We ran r²SCAN on PtPdAgGa (P4mm) and found that its volume is 15 Å³/atom.